DFT results

* Sb4TeSe3Cl4 [P3m1]: rVV10 elastic constant C33 31.07 GPa, elastic constant C44 12.80 GPa, Poisson's ratio (Hill average) 0.282
* K<sub>4</sub>WO<sub>5</sub> [I4], ε<sub>biax</sub> = +2% in the (110) plane: Hartree-Fock (remark: doubtful: the cells may differ in a second way, such as a distortion that only some of them made, so their differences needn't come from the stated change) calculated band gap 11.90 eV
* Bi<sub>2</sub>GaSbTe<sub>6</sub> [Pm], Pm configuration, 30% heteroatomic pairs: LDA density of states within about 0.4 eV of the Fermi level 0.244 states/eV per atom
* Mg3Cd2ZnSe6 [P-4m2]: BEEF-vdW (remark: without LO-TO splitting) highest zone-center phonon 323 cm⁻¹
* Li<sub>2</sub>InAlS<sub>2</sub>TeSe [P1]: PBEsol formation energy -0.94 eV per atom
* MgLu3Rh3Cu2 [Amm2], -0.8% biaxial strain in the (001) plane: PBEsol volume 17.5 Å³ per atom
* Sr<sub>2</sub>CrTaO<sub>6</sub> [P4/mbm], NSP calculation: r2SCAN energy relative to the ferromagnetic start 1734 meV per Cr atom
* TlIrS<sub>2</sub> [P6<sub>3</sub>/mmc]: PET-OMat-S (machine-learned potential) shear modulus (Hill average) 21.80 GPa, Young's modulus (Hill average) 57.94 GPa, elastic constant C11 127.0 GPa, elastic constant C12 48.68 GPa, elastic constant C13 43.12 GPa, elastic constant C33 50.02 GPa
* Ta3ReS6Se2 [Imm2]: mTASK density of states within about 0.4 eV of the Fermi level 0.308 states/eV per atom
* Mn₄NbW [P3̄m1, no. 164]: MACE-MPA-0 (machine-learned potential) lowest optical phonon at the zone centre (negative if imaginary) 67.14 cm⁻¹
* Hf<sub>4</sub>MgN<sub>2</sub>S [P-6m2]: r2SCAN density of states within about 0.2 eV of the Fermi level 0.362 states/eV per atom
* Pb<sub>2</sub>OPo [P4/nmm]: HSE06 calculated smallest direct gap 1.144 eV